wurtzite GaN (space group P63mc), +2% biaxial strain in the (0001) plane by HSE06+D3(BJ) -> computed smallest direct gap 2.707 eV [measured: unstrained GaN (P63mc): band gap 3.4 eV (bulk)]
InGaAlSb3 (space group Imm2, #44) by HSE06@PBE -> computed smallest direct gap 0.877 eV
Sn3SiGe5C9 (space group P31m, #157), biaxially strained by -1% in the (0001) plane by GLLB-SC -> computed smallest direct gap 2.682 eV
TiWO5 (space group Pmm2), +1.6% uniaxial strain along [010] by LAK -> computed smallest direct gap 1.014 eV